compound & case & functional & remark & transition level above valence band of 4H-SiC (+2/0) [eV] \\
\hline
an O vacancy near the interface of SiO2 on the polar faces of 4H-SiC (model 3) & 1.1 Å into the amorphous SiO2 from interface 1, the Si face, (0001), of 4H-SiC against SiO2, at a site bonded to 2 Si & HISS & one site in one model; the same calculation in HSE06 missed its lab check & 1.02 \\